Q: What does DFT (r2SCAN) give for tetragonal NbRh2Al3 in P4/mmm ((001) biaxial strain, ε = +2%)?
A: The lowest optical phonon frequency at Γ (imaginary shown as negative) is 112.2 cm^-1.

Task: estimate the SevenNet-0+D3(BJ) (machine-learned potential) result for Y2AsPSe8 in C2 (remark: doubtful: it relaxed to a cell whose proportions differ from the given one's by over 8%).
Answer: lowest optical phonon frequency at Γ (imaginary shown as negative) 39.30 cm^-1

Task: estimate the DFT (r2SCAN) result for Mg5SSeTe3 in R3m.
Answer: lowest optical phonon frequency at Γ (imaginary shown as negative) 29.48 cm^-1, average ε_∞ 4.667, directionally averaged long-wavelength refractive index 2.160 and optical anisotropy Δn (n_e − n_o) -0.009

Q: What does PET-OMat-S (machine-learned potential) give for L12 PtNi3 ((110) biaxial strain, ε = -2%)?
A: The lowest optical phonon frequency at Γ (imaginary shown as negative) is 152.3 cm^-1.

Task: estimate the DFT (r2SCAN) result for triclinic ScSbS2 in P1.
Answer: lowest optical phonon frequency at Γ (imaginary shown as negative) 48.52 cm^-1, average ε_∞ 8.375 and directionally averaged long-wavelength refractive index 2.894

Task: estimate the hybrid DFT (HSE06) result for tetragonal Sn2PbSi5 in P-42m (-2.25% strain along [001], no Poisson relaxation).
Answer: lowest optical phonon frequency at Γ (imaginary shown as negative) 58.45 cm^-1

Task: estimate the DFT-PBEsol result for MgHfSiO5 in Cc.
Answer: lowest optical phonon frequency at Γ (imaginary shown as negative) 86.10 cm^-1, average ε_∞ 3.425 and directionally averaged long-wavelength refractive index 1.851

Task: estimate the HSE06+D3 result for In3AlS6 in Cm.
Answer: lowest optical phonon frequency at Γ (imaginary shown as negative) -44.03 cm^-1